| Compound | Case | Theory | Result |
|---|---|---|---|
| B1 MgO | zinc substitutional on magnesium (ZnMg), charge +1, spin 1/2, about D2h symmetry, nucleus: O with 6 Mg at 2.09 to 2.12 Å, 3.01 Å from the atom with the most spin, mean of 4 alike | DFT-HSE06 | isotropic hyperfine parameter a for ¹⁷O -0.66 MHz; anisotropic ¹⁷O hyperfine coupling constant b (A∥ = a + 2b) -1.85 MHz; ¹⁷O nuclear quadrupole coupling e²Qq/h -0.37 MHz; quadrupole asymmetry parameter 0.52; spin density integrated over the atom's Voronoi cell 0.010 electrons; spin-up minus spin-down p occupation in the atom's PAW sphere 0.009 electrons |
| monoclinic ZrO2 | vacancy–aluminum defect pair (VO–AlZr), charge +2, spin 1/2, on the O site with 3 Zr at a mean 2.09 Å, about C1 symmetry, nucleus: O with 3 Zr at 2.07 to 2.16 Å, 2.76 Å from the atom with the most spin | DFT-HSE06 | spin-up minus spin-down p occupation in the atom's PAW sphere 0.017 electrons |